When the reaction Si-O + H2O → Si-OH + H-O of one molecule with one Si-O bond in organosilicate glass (SiCOH) with CH2 as a quarter of its bridges (modelled as Si32C16O48H32) (at one 1.63 Å bond picked for a low transition state, with the attacked Si bonded to 3 O and 1 C, and the leaving O to 2 Si at an angle of 138° to the bond) is calculated with PBE0-D3(BJ) on r²SCAN+rVV10 geometries (remark: the same calculation in r2SCAN+rVV10 missed its lab check on reaction energies; the glass is a bond-switching model), the energy of the product minus that of the free molecule plus the empty glass is -0.24 eV.

We ran RPBE//rev-vdW-DF2 on the reaction Ru(C6H6)(chd)* + O* → Ru(cyclo[CH2CHCHCHCHCH])(C6H6)* + OH* on Ru(0001) (chd: 1,3-cyclohexadiene) (remark: this method puts whole depositions too far uphill) and found that its reaction energy E_rxn, non-interacting separate adsorbates is -0.32 eV.

We ran ωB97M-V//r²SCAN+rVV10 on the reaction Ru(dmbd)(CO)3 → Ru(dmbd)(CO)2* + CO (Ru(dmbd)(CO)3 = tricarbonyl(2,3-dimethylbutadiene)ruthenium) at a full inhibitor layer of bis(dimethylamino)dimethylsilane (bound by SiMe2(NMe2)2 + H* → SiC4H12N* + C2H7N; 0.7 per nm²) on methylated amorphous SiO2 (a model of SiOCH), with 2.8 Si-CH3 and 1.4 OH per nm² (1.45 nm² cell) (remark: not checked against measurements; a spectator ligand has slipped on or left its metal; one patch of a glass that a learned potential made; the slab may have a lower form) and found that its ΔEr for non-interacting reactants going to non-interacting products is 2.01 eV.

We ran r²SCAN+rVV10 on the reaction [C2H2N3]* + Hf(NMe2)4 → NMe2* + [C2H2N3]Hf(NMe2)3* (Hf(NMe2)4 = tetrakis(dimethylamido)hafnium) at a full inhibitor layer of 1,2,4-triazole (bound by triazole + OH* → C2H2N3* + H2O; 4.2 per nm²), less one molecule per cell, on amorphous HfO2 with 6.7 OH per nm² (1.19 nm² cell) (remark: not checked against measurements; one patch of a glass that a learned potential made) and found that its ΔE_rxn (separated reactants → adsorbed products) is -1.04 eV.

When C2H4* → 2 CH2* on W(110) is calculated with optB88-vdW//rev-vdW-DF2 (remark: not checked against measurements), the reaction energy E_rxn, non-interacting separate adsorbates is -0.36 eV.

When the reaction cyclo[CH2CH2CH2CH2CH2]* → cyclo[CH2CH2CH2CH2CH]* + H* on Si-terminated C49-TiSi2(021) (axes a < c < b) is calculated with r²SCAN+rVV10//rev-vdW-DF2 (remark: not checked against measurements), the reaction energy E_rxn, non-interacting separate adsorbates is -0.66 eV.

When the ligand transfer O* + CCl4 → O-CCl3* + Cl*, which hands Cl to a top Al atom (originally bonded to 3 O) on clean (0001)-oriented α-Al2O3 slab (lateral cell area of 1.37 nm²) is calculated with rev-vdW-DF2//r²SCAN+rVV10 (remark: not checked against measurements; other bonds change too), the reaction energy relative to the separated reactants is -2.75 eV.

When CHOH(ads) → HCO(ads) + H(ads) on Si-terminated IrSi(011) (axes b < a < c) is calculated with rev-vdW-DF2 (remark: not checked against measurements), the reaction energy E_rxn, non-interacting separate adsorbates is -0.71 eV.

We ran RPBE//rev-vdW-DF2 on the surface reaction AlH(CH3)Cl_ads → Al(CH3)Cl_ads + H_ads on NiAl(110), Al/Ni termination (remark: this method puts whole depositions too far uphill) and found that its reaction energy E_rxn, non-interacting separate adsorbates is -0.10 eV.

We ran r²SCAN+rVV10//rev-vdW-DF2 on the surface reaction CH3CH2C(O)CHCHCCH(ads) + O(ads) → CH3CHC(O)CHCHCCH(ads) + OH(ads) on Mo(110) (remark: not checked against measurements) and found that its reaction energy E_rxn, non-interacting separate adsorbates is 0.70 eV.

When the reaction [C5H6N]* + Ru(tmm)(CO)3 → [C5H6N]Ru(tmm)(CO)2* + CO (Ru(tmm)(CO)3 = tricarbonyl(trimethylenemethane)ruthenium) at a full inhibitor layer of pyridine (bound by pyridine + H* → C5H6N*; 1.4 per nm²), less one molecule per cell, on OH-terminated amorphous TiO2 (4.1 OH nm⁻²) (lateral cell area: 1.46 nm²) is calculated with rev-vdW-DF2//r²SCAN+rVV10 (remark: not checked against measurements; a product has no bond to the surface, and might desorb; one patch of a glass that a learned potential made), the ΔE_rxn (separated reactants → adsorbed products) is 1.27 eV and the ΔEr for non-interacting reactants going to non-interacting products is 1.48 eV.

We ran rev-vdW-DF2 on the reaction AlCl2F* → AlClF* + Cl* on Al/Ir-terminated IrAl(110) (remark: this method puts whole depositions too far uphill) and found that its reaction energy E_rxn, non-interacting separate adsorbates is 0.03 eV.

When the elementary step CH2C(O)N* + * → CH2* + NCO* on Cu(111) is calculated with r²SCAN+rVV10//rev-vdW-DF2 (remark: not checked against measurements), the reaction energy E_rxn, non-interacting separate adsorbates is -0.21 eV.

We ran r²SCAN+rVV10//rev-vdW-DF2 on Ta(NH)F3(ads) → TaNF3(ads) + H(ads) on ε-TaN(10-11) (N termination) (remark: this method puts whole depositions too far uphill) and found that its reaction energy E_rxn, non-interacting separate adsorbates is -0.84 eV.

When the reaction Hf-O + HF → Hf-F + H-O of one molecule with one Hf-O bond in glassy Hf2Si2O5N2 (single typical site: bond length 2.23 Å, Hf under attack with 3 O and 2 N neighbors, departing O with 1 Si and 2 Hf neighbors at 117° and 129° to the bond) is calculated with r²SCAN on r²SCAN+rVV10 geometries (remark: the same calculation in r2SCAN+rVV10 missed its lab check on reaction energies; a learned potential made the glass; other bonds change too; the search is unsure in glasses with a metal; the molecule falls apart with no barrier), the energy of the product minus that of the free molecule plus the empty glass is 0.15 eV.

When the reaction H(g) + NH2* → NH* + H2(g) (abstraction by a radical) at a surface C atom at a step's edge on 4H-polytype SiC, (0001) surface with bilayer steps, remaining dangling bonds terminated by H (H* on an C next to the site, 2.62 nm² cell) is calculated with r²SCAN+rVV10 (remark: not checked against measurements), the energy change on going from the separated reactants to the separated products is -0.67 eV.

When the reaction Ti(CH3CH(CH2)CH3)(N(CH3)2)2Cl* → Ti(N(CH3)2)2Cl* + CH3CH(CH2)CH3* on Al-terminated γ-TiAl(110) is calculated with r²SCAN+rVV10//rev-vdW-DF2 (remark: this method puts whole depositions too far uphill; the slab's lower magnetic state isn't used), the reaction energy E_rxn, non-interacting separate adsorbates is -0.21 eV.

We ran optB88-vdW//rev-vdW-DF2 on the dissociation of adsorbed CH2 into adsorbed CH and H on Mo/N-terminated β-Mo2N(001) (remark: not checked against measurements) and found that its reaction energy E_rxn, non-interacting separate adsorbates is -0.54 eV.

When the reaction Si-H* + Hf(NEtMe)4 → Si-Hf(NEtMe)3* + HNEtMe (Hf(NEtMe)4 = tetrakis(ethylmethylamido)hafnium) on Si(100)-(2×1):H with one H per dimer atom (lateral cell area: 1.18 nm²) is calculated with HSE06-D3(BJ)//r²SCAN+rVV10 (remark: not checked against measurements), the ΔE_rxn (separated reactants → adsorbed products) is -0.80 eV, the ΔEr for non-interacting reactants going to non-interacting products is -0.54 eV and the desorption energy of the gaseous by-product is 0.26 eV.

When the elementary step Ir(CH2CHCH2)3* + * → Ir(CH2CHCH2)2* + CH2CHCH2* on Ir(211) is calculated with RPBE//rev-vdW-DF2 (remark: this method puts whole depositions too far uphill), the reaction energy E_rxn, non-interacting separate adsorbates is -1.72 eV.

When Al(acac)I* → Al(acac)* + I* on the Al/Sc-terminated Al3Sc(111) surface (acac: acetylacetonate) is calculated with RPBE//rev-vdW-DF2 (remark: this method puts whole depositions too far uphill), the reaction energy E_rxn, non-interacting separate adsorbates is -0.57 eV.

When the reaction Si-Si + H2O → Si-OH + H-Si of one molecule with one Si-Si bond in a-Si:H with C_H = 10 at.% (simulation cell: H12Si108) (at one 2.45 Å bond picked for a low transition state, with the attacked Si bonded to 1 H and 3 Si, and the leaving Si to 4 Si at angles of 109°, 119° and 122° to the bond) is calculated with rev-vdW-DF2 on r²SCAN+rVV10 geometries (remark: the same calculation in r2SCAN+rVV10 missed its lab check on reaction energies; a learned potential made the glass; some cells of the glass have a lower form; includes a settling of the glass itself), the energy of the product minus that of the free molecule plus the empty glass is -1.71 eV.

When SiI3CH3* dissociation to SiI2CH3* + I* over the hexagonal MoSi2(10-11) surface with Si termination is calculated with RPBE//rev-vdW-DF2 (remark: not checked against measurements; the surface itself rearranges), the reaction energy E_rxn, non-interacting separate adsorbates is -0.58 eV.

We ran optB88-vdW//rev-vdW-DF2 on dissociation of cyclo[CH(SiH2)CHCHCHCH]* into cyclo[CH(SiH)CHCHCHCH]* and H* on the Ni-terminated (100) slab of δ-Ni2Si (b < a < c) (remark: not checked against measurements) and found that its reaction energy E_rxn, non-interacting separate adsorbates is 0.18 eV.